DFT results

La5ScZn4, (110) film, about 8 Å thick, with Hg for the outermost Zn / DFT-PBEsol / mean distance to the nearest neighbour: 3.154 Å / height between the outermost atoms: 5.522 Å
TaCuZn₂, slab model of the (110) surface, roughly 8 Å in thickness, outermost Cu sites occupied by Co / DFT-PBEsol / mean distance to the nearest neighbour: 2.536 Å / height between the outermost atoms: 5.974 Å / distance from a replaced site to the nearest atom of the rest of the film: 2.431 Å